HSE06+D3 gives TaI2Br2 (space group Immm) a calculated least direct gap of 1.80 eV, a density of 6.39 g/cm³ and an energy above competing phases of -27 meV/atom.
hybrid DFT (HSE06) gives the hafnium palladium carbide Hf4PdC3 (space group P6_3/mmc, No. 194) a calculated band gap of 0.00 eV.
Meep, on r2SCAN+rVV10 gives Sb3Te2 (space group R-3m, No. 166) a wire-grid extinction ratio at 248 nm of 13.2 dB and a wire-grid transmittance at 248 nm of 40 %.
r2SCAN, at 300 K with vibrations gives orthorhombic MgGeN2 (space group Pna2_1, No. 33) a volume at 300 K with vibrations by r2SCAN of 11.85 Å³ per atom.